GeHf2O6 [C222], +1% biaxial strain in the (100) plane | r²SCAN | CBM effective mass: 0.64 mₑ
ordered Si2.5Ge0.5N4 [Cc, no. 9] | GFN1-xTB (tight binding) | harmonic mean of the directional hole effective masses: 2.430 mₑ
B4 C1 Co10 Te1 [I422, no. 97], (001) plane strained biaxially by -1% | MACE-MPA-0 (machine-learned potential) | average volume per atom: 9.2 Å^3/atom
O4 Sn3 Zn1 [P4mm, no. 99] | DFT-LDA | theoretical Eg^dir: 1.628 eV
Ca5 Cd1 O6 [Cm, no. 8], uniaxial [100] strain of -0.75% | GGA-PBEsol | longest center-to-vertex distance in the Ca coordination polyhedron: 2.389 Å | strain averaged over the two transverse directions: 0.230 %
CsCl-type VMn | GGA-PBEsol | K0: 264 GPa
zirconium silicate (ZrSiO4) [F-43m, no. 216] | optB88-vdW | CBM effective mass: 0.52 mₑ
Ag1 O1 Sb1 Se1 [P3m1, no. 156] | GGA-PBEsol | theoretical band-gap energy: 0.00 eV
AlB5N6 [P-62m], at 1.5 GPa | PBE+D3(BJ) | CBM effective mass: 0.91 mₑ
Fe1 Pt1 [Pm-3m, no. 221], using the CoFe cell parameters | GGA-PBE | ⟨dNN⟩: 2.461 Å | average Pt-site bond length (8 nearest neighbors): 2.461 Å
rock salt zirconium nitride [Fm-3m, no. 225] | GGA-PBE | formation enthalpy: -1.76 eV per atom; vs expt.: formation enthalpy = -365.3 kJ/mol (fcc metal lattice, 298 K)
Co1 Cu2 Ga1 [Fm-3m, no. 225] | r²SCAN | theoretical band-gap energy: 0.00 eV
hcp iron, (10-10) plane strained biaxially by +2.25% | EAM (force field) | energy relative to the unstrained structure: -26.76 meV per atom | direction-averaged in-plane stress σip (positive for tension): -0.265 GPa
wurtzite AlAs [P63mc], -1.5% biaxial strain in the (0001) plane | r²SCAN | energy relative to the unstrained structure: 5.937 meV per atom | direction-averaged in-plane stress σip (positive for tension): -2.791 GPa
Al1 O6 Y3 [R3, no. 146], uniaxial [11-20] strain of -1.2% | HSE06@PBE | theoretical band-gap energy: 6.45 eV
Ba1 Co1 O8 V3 [R-3m, no. 166] | PBE+U | average volume per atom: 15.2 Å^3/atom
H4 K1 N2 Rb1 [Pm, no. 6], uniaxial [100] strain of -0.75% | PBE+D3(BJ) (remark: doubtful) | harmonic mean of the directional hole effective masses: 1.500 mₑ
C2 Ge3 [Imm2, no. 44] | rev-vdW-DF2 | formation enthalpy: 0.69 eV per atom
ZrWC [P3m1] | PET-OMAD-S (machine-learned potential) (remark: without LO-TO splitting) | highest optical phonon frequency at Γ: 609 cm^-1
ruthenium(III) oxide (Ru2O3) [C2/c, no. 15] | MACE-MPA-0 (machine-learned potential) | average volume per atom: 10.6 Å^3/atom
Fe1 Ni3 Si2 [P-3m1, no. 164], pressurized to 3 GPa | MACE-MPA-0 (machine-learned potential) | average volume per atom: 10.7 Å^3/atom
L10 iron palladium, pressurized to 1.5 GPa | DFT-LDA | average volume per atom: 12.7 Å^3/atom
Mo2 S3 Se5 W2 [Cm, no. 8] | optB88-vdW | theoretical Eg^dir: 1.298 eV
Cu2SiO4 [I41/amd], +1.5% uniaxial strain along [001] | GGA-PBE | density of electronic states g(E) within roughly 0.4 eV on either side of the Fermi level: 0.176 states/eV per atom | spin polarization P close to the Fermi level: -7.10 % | maximum local spin moment: 0.602 Bohr magnetons